First-principles data

At the GGA-PBEsol level, the Pb solute atom at the (100) surface of copper (Fm3̄m) (surface: vicinal (9 1̄ 1) (no reconstruction), step-edge direction: [011], terrace width: 11.4 Å, coverage: 1 Pb per 7.6 Å of step, Pb site: terrace adatom) (remark: converged only to about 0.04 eV) shows a work-function shift Δφ with respect to the clean surface of -0.26 eV.
At the GGA-PBEsol level, the Mo solute atom at the (0001) surface of ruthenium (P6₃/mmc) (unreconstructed vicinal (011̄9) surface with alternating A and B steps, mean terrace width 10.5 Å, Mo substituting for an edge Ru atom of the close-packed B step (triangular microfacet), one Mo per 8.1 Å of step length) (remark: converged only to about 0.04 eV) shows a work-function shift Δφ with respect to the clean surface of -0.04 eV.
At the GGA-PBEsol level, the solute Ag on the (111) surface of Ni (Fm-3m) (unreconstructed, with the A step (close-packed, with a square microfacet), on the vicinal (557) surface with terraces 12.0 Å wide, one Ag per 7.3 Å of step, with Ag in place of a top-layer Ni atom in the terrace's middle) (remark: converged only to about 0.04 eV) shows a work-function shift Δφ with respect to the clean surface of -0.05 eV.
According to GGA-PBEsol, the Sn solute atom at the (110) surface of molybdenum (Im3̄m) (Sn atom adsorbed at the step, Sn–Sn spacing 8.1 Å along it, steps running along [11̄1] between 11.5 Å terraces on non-reconstructed vicinal (5 4 1̄)) (remark: converged only to about 0.04 eV) has a work-function shift Δφ with respect to the clean surface of 0.06 eV.